Ge3Sb2O9 (P63/m, no. 176), conduction electrons by r2SCAN with spin–orbit coupling => Seebeck coefficient at 900 K (doping 1e+18 per cm³) -705 μV/K, Seebeck coefficient at 900 K (doping 1e+19 per cm³) -506 μV/K, Seebeck coefficient at 900 K (doping 1e+20 per cm³) -309 μV/K, Seebeck coefficient at 900 K (doping 1e+21 per cm³) -115 μV/K
Pb2Se5 (P1, no. 1), conduction electrons by HSE06 with spin–orbit coupling => Seebeck coefficient at 900 K (doping 1e+18 per cm³) -264 μV/K, Seebeck coefficient at 900 K (doping 1e+19 per cm³) -415 μV/K, Seebeck coefficient at 900 K (doping 1e+20 per cm³) -262 μV/K, Seebeck coefficient at 900 K (doping 1e+21 per cm³) -81 μV/K
rock-salt RbBr (Fm-3m), holes by HSE06 with spin–orbit coupling => Seebeck coefficient at 900 K (doping 1e+18 per cm³) 828 μV/K, Seebeck coefficient at 900 K (doping 1e+19 per cm³) 629 μV/K, Seebeck coefficient at 900 K (doping 1e+20 per cm³) 431 μV/K, Seebeck coefficient at 900 K (doping 1e+21 per cm³) 238 μV/K
normal spinel Mg2SnO4, hole carriers by r2SCAN with spin–orbit coupling => Seebeck coefficient at 900 K (doping 1e+18 per cm³) 869 μV/K, Seebeck coefficient at 900 K (doping 1e+19 per cm³) 671 μV/K, Seebeck coefficient at 900 K (doping 1e+20 per cm³) 473 μV/K, Seebeck coefficient at 900 K (doping 1e+21 per cm³) 276 μV/K
C4H14F5InN2 (Ibam, no. 72), hole carriers by r2SCAN with spin–orbit coupling (remark: The holes are so heavy that they may hop rather than move in bands, which the calculation assumes) => Seebeck coefficient at 900 K (doping 1e+18 per cm³) 862 μV/K, Seebeck coefficient at 900 K (doping 1e+19 per cm³) 664 μV/K, Seebeck coefficient at 900 K (doping 1e+20 per cm³) 465 μV/K, Seebeck coefficient at 900 K (doping 1e+21 per cm³) 266 μV/K
rock-salt PbPo, hole carriers by HSE06 with spin–orbit coupling => Seebeck coefficient at 900 K (doping 1e+18 per cm³) 41 μV/K, Seebeck coefficient at 900 K (doping 1e+19 per cm³) 47 μV/K, Seebeck coefficient at 900 K (doping 1e+20 per cm³) 93 μV/K, Seebeck coefficient at 900 K (doping 1e+21 per cm³) 86 μV/K
Na3BiO(OH)4·2H2O (P-1, no. 2), conduction electrons by HSE06 with spin–orbit coupling => Seebeck coefficient at 900 K (doping 1e+18 per cm³) -711 μV/K, Seebeck coefficient at 900 K (doping 1e+19 per cm³) -512 μV/K, Seebeck coefficient at 900 K (doping 1e+20 per cm³) -314 μV/K, Seebeck coefficient at 900 K (doping 1e+21 per cm³) -111 μV/K
Ca3Ta4O12F2 (R-3m, no. 166), conduction electrons by r2SCAN with spin–orbit coupling => Seebeck coefficient at 900 K (doping 1e+18 per cm³) -744 μV/K, Seebeck coefficient at 900 K (doping 1e+19 per cm³) -546 μV/K, Seebeck coefficient at 900 K (doping 1e+20 per cm³) -349 μV/K, Seebeck coefficient at 900 K (doping 1e+21 per cm³) -161 μV/K
huntite-type YSc3(BO3)4, hole carriers by r2SCAN with spin–orbit coupling => Seebeck coefficient at 900 K (doping 1e+18 per cm³) 805 μV/K, Seebeck coefficient at 900 K (doping 1e+19 per cm³) 607 μV/K, Seebeck coefficient at 900 K (doping 1e+20 per cm³) 409 μV/K, Seebeck coefficient at 900 K (doping 1e+21 per cm³) 214 μV/K
La2CrO6 (C2/c), holes by HSE06 with spin–orbit coupling => Seebeck coefficient at 900 K (doping 1e+18 per cm³) 849 μV/K, Seebeck coefficient at 900 K (doping 1e+19 per cm³) 650 μV/K, Seebeck coefficient at 900 K (doping 1e+20 per cm³) 452 μV/K, Seebeck coefficient at 900 K (doping 1e+21 per cm³) 252 μV/K
SrAgScTe3 (P21/m, no. 11), hole carriers by HSE06 with spin–orbit coupling => Seebeck coefficient at 900 K (doping 1e+18 per cm³) 426 μV/K, Seebeck coefficient at 900 K (doping 1e+19 per cm³) 386 μV/K, Seebeck coefficient at 900 K (doping 1e+20 per cm³) 209 μV/K, Seebeck coefficient at 900 K (doping 1e+21 per cm³) 74 μV/K
Cs2Hg3Sn2S8 (P-1), holes by r2SCAN with spin–orbit coupling => Seebeck coefficient at 900 K (doping 1e+18 per cm³) 757 μV/K, Seebeck coefficient at 900 K (doping 1e+19 per cm³) 559 μV/K, Seebeck coefficient at 900 K (doping 1e+20 per cm³) 362 μV/K, Seebeck coefficient at 900 K (doping 1e+21 per cm³) 174 μV/K
IrAsS (Pca21, no. 29), hole carriers by r2SCAN with spin–orbit coupling => Seebeck coefficient at 900 K (doping 1e+18 per cm³) 810 μV/K, Seebeck coefficient at 900 K (doping 1e+19 per cm³) 612 μV/K, Seebeck coefficient at 900 K (doping 1e+20 per cm³) 415 μV/K, Seebeck coefficient at 900 K (doping 1e+21 per cm³) 223 μV/K
ordered Mg0.5Zn0.5O (R-3m, no. 166), conduction electrons by r2SCAN with spin–orbit coupling => Seebeck coefficient at 900 K (doping 1e+18 per cm³) -483 μV/K, Seebeck coefficient at 900 K (doping 1e+19 per cm³) -288 μV/K, Seebeck coefficient at 900 K (doping 1e+20 per cm³) -118 μV/K
Be2TeSe (I-42d), electrons by HSE06 with spin–orbit coupling => Seebeck coefficient at 900 K (doping 1e+18 per cm³) -616 μV/K, Seebeck coefficient at 900 K (doping 1e+19 per cm³) -419 μV/K, Seebeck coefficient at 900 K (doping 1e+20 per cm³) -228 μV/K, Seebeck coefficient at 900 K (doping 1e+21 per cm³) -80 μV/K
CaCuTeF (P4/nmm, no. 129), hole carriers by HSE06 with spin–orbit coupling => Seebeck coefficient at 900 K (doping 1e+18 per cm³) 673 μV/K, Seebeck coefficient at 900 K (doping 1e+19 per cm³) 476 μV/K, Seebeck coefficient at 900 K (doping 1e+20 per cm³) 286 μV/K, Seebeck coefficient at 900 K (doping 1e+21 per cm³) 129 μV/K
chalcopyrite BeSnAs2 (I-42d, no. 122), hole carriers by r2SCAN with spin–orbit coupling (remark: The undoped crystal's own electrons and holes change the coefficient by 10 μV/K or more up to 10¹⁸ per cm³ at 900 K, and the second set's often at heavier doping and lower temperature too. Those values hang on the gap, and on giving electrons and holes the same relaxation time. r2SCAN usually makes a gap too narrow. HSE06 gives these bands a gap of 1.22 eV) => Seebeck coefficient at 900 K (doping 1e+18 per cm³) 520 μV/K, Seebeck coefficient at 900 K (doping 1e+19 per cm³) 412 μV/K, Seebeck coefficient at 900 K (doping 1e+20 per cm³) 231 μV/K, Seebeck coefficient at 900 K (doping 1e+21 per cm³) 99 μV/K
KBiO2 (C2/c, no. 15), hole carriers by r2SCAN with spin–orbit coupling => Seebeck coefficient at 900 K (doping 1e+18 per cm³) 749 μV/K, Seebeck coefficient at 900 K (doping 1e+19 per cm³) 550 μV/K, Seebeck coefficient at 900 K (doping 1e+20 per cm³) 354 μV/K, Seebeck coefficient at 900 K (doping 1e+21 per cm³) 167 μV/K
CaUO4 (R-3m), electrons by r2SCAN with spin–orbit coupling (remark: The electrons are so heavy that they may hop rather than move in bands, which the calculation assumes) => Seebeck coefficient at 900 K (doping 1e+18 per cm³) -879 μV/K, Seebeck coefficient at 900 K (doping 1e+19 per cm³) -681 μV/K, Seebeck coefficient at 900 K (doping 1e+20 per cm³) -482 μV/K, Seebeck coefficient at 900 K (doping 1e+21 per cm³) -282 μV/K
BaBiO(AsO4) (P-1), holes by r2SCAN with spin–orbit coupling => Seebeck coefficient at 900 K (doping 1e+18 per cm³) 760 μV/K, Seebeck coefficient at 900 K (doping 1e+19 per cm³) 562 μV/K, Seebeck coefficient at 900 K (doping 1e+20 per cm³) 364 μV/K, Seebeck coefficient at 900 K (doping 1e+21 per cm³) 168 μV/K
Ga4GeSb2Se (I-42m, no. 121), hole carriers by HSE06 with spin–orbit coupling => Seebeck coefficient at 900 K (doping 1e+18 per cm³) 99 μV/K, Seebeck coefficient at 900 K (doping 1e+19 per cm³) 389 μV/K, Seebeck coefficient at 900 K (doping 1e+20 per cm³) 223 μV/K, Seebeck coefficient at 900 K (doping 1e+21 per cm³) 95 μV/K
Ba5Hf4S13 (I4/mmm), holes by HSE06 with spin–orbit coupling => Seebeck coefficient at 900 K (doping 1e+18 per cm³) 744 μV/K, Seebeck coefficient at 900 K (doping 1e+19 per cm³) 553 μV/K, Seebeck coefficient at 900 K (doping 1e+20 per cm³) 354 μV/K, Seebeck coefficient at 900 K (doping 1e+21 per cm³) 155 μV/K
Cs2H6TeO6Cl2 (P21/c), electrons by HSE06 with spin–orbit coupling => Seebeck coefficient at 900 K (doping 1e+18 per cm³) -602 μV/K, Seebeck coefficient at 900 K (doping 1e+19 per cm³) -404 μV/K, Seebeck coefficient at 900 K (doping 1e+20 per cm³) -213 μV/K, Seebeck coefficient at 900 K (doping 1e+21 per cm³) -48 μV/K
CaLu2O4 (Cmcm, no. 63), conduction electrons by r2SCAN with spin–orbit coupling => Seebeck coefficient at 900 K (doping 1e+18 per cm³) -607 μV/K, Seebeck coefficient at 900 K (doping 1e+19 per cm³) -410 μV/K, Seebeck coefficient at 900 K (doping 1e+20 per cm³) -218 μV/K, Seebeck coefficient at 900 K (doping 1e+21 per cm³) -71 μV/K